Calculated properties

| crystal | case | method | remark | electric quadrupole coupling constant C_Q of the O-17 nucleus [MHz] |
|---|---|---|---|---|
| low-density non-crystalline InGaZnO4 (mass density 4.75 g/cm³) | O atom (bonded to 1 In and 2 Ga at 1.81 to 2.15 Å), defect-free, melt-quenched sample 1 | r2SCAN with semicore states | such values missed their lab check; a learned potential made the glass | 4.65 |